DFT results

Crystal	Space group	Theory	E_f [eV per atom]	expt.
Cr4GeSe8	R-3m	DFT-r2SCAN	-0.63	-
V7Ru5	Cmmm, orthorhombic	DFT-r2SCAN	-0.35	-
Sc3MgAu2	Pmc21, orthorhombic	DFT-r2SCAN	-0.67	-
CoCrSe4	C2/m	r²SCAN+rVV10	-0.44	-
HgMoCl5	P-1, triclinic	r²SCAN+U+rVV10	-1.01	-
Cs3Cu2HgF9	P-3m1, trigonal	DFT-r2SCAN	-2.26	-
Y2O3	P21/m, monoclinic	DFT-r2SCAN	-3.83	Y2O3 (Ia-3): formation enthalpy -440 kcal/mol (298 K)
V2O3F3	P1, triclinic	r²SCAN+U	-2.66	-
Cu2C3N3H5I2	P-1, triclinic	r²SCAN+rVV10	-0.05	-
Sr2Pd3CuSi4	P-4m2, tetragonal	DFT-r2SCAN	-0.62	-
Nb4ZnC2P	P-6m2, hexagonal	DFT-r2SCAN	-0.67	-
Co8Pt3	C2/m, monoclinic	DFT-r2SCAN	-0.07	-
TaPd3Au	C2/m, monoclinic	DFT-r2SCAN	-0.31	-
NdOsSi3	I4mm, tetragonal	DFT-r2SCAN	-0.65	-
Ba12RhPd6	R-3, rhombohedral	DFT-r2SCAN	-0.41	-
Sr2IrNbO6	Fm-3m	DFT-r2SCAN	-2.61	-
Ba2Pd4ZnIn3	P-4m2, tetragonal	DFT-r2SCAN	-0.63	-
Ba2SrIr3O12	Cm	DFT-r2SCAN	-1.61	-
Mg5Ga2As6	Pbam, orthorhombic	DFT-r2SCAN	-0.54	-
PdUSe4	P2/m, monoclinic	r²SCAN+rVV10	-0.84	-
Ba2InUS6	P21/c, monoclinic	r²SCAN+rVV10	-1.81	-
C10H11ClO3	Cc	r²SCAN+rVV10	-0.26	-
Ca2Ga3Al5	P-4m2, tetragonal	DFT-r2SCAN	-0.32	-
C14H10Cl2N2	P21/c, monoclinic	r²SCAN+rVV10	0.02	-
K2U2O7	P21/c, monoclinic	DFT-r2SCAN	-3.08	K2U2O7 (R-3m): formation enthalpy -3250.5 kJ/mol, or -3.0627 eV/atom (298.15 K, solution calorimetry)
AgCuF4	C2/c, monoclinic	DFT-r2SCAN	-1.51	-
Ba6Pt2N	P21/c	DFT-r2SCAN	-0.61	-
TaCo2Cu	I4/mmm, tetragonal	DFT-r2SCAN	-0.07	-
Fe3Rh2Pd	P4/mmm, tetragonal	DFT-r2SCAN	-0.16	-
Nb2VPt	P42/mmc	DFT-r2SCAN	-0.44	-
Sc2PdCu2	P4/mbm, tetragonal	DFT-r2SCAN	-0.41	-
Cr2Te2Se	R-3m, rhombohedral	r²SCAN+rVV10	-0.53	-